Calculated properties

At the PBEsol level, ordered GaP0.25As0.75 [Pmm2, orthorhombic] shows a lowest optical phonon at the zone centre (negative if imaginary) of 71.22 cm⁻¹, a mean lattice thermal conductivity at 300 K of 30.85 W/(m K) and a mean lattice thermal conductivity at 300 K with a single isotope of each element of 31.36 W/(m K).
According to HSE06, Na4BaAs2 [R-3m, rhombohedral] has a lowest optical phonon at the zone centre (negative if imaginary) of 61.91 cm⁻¹.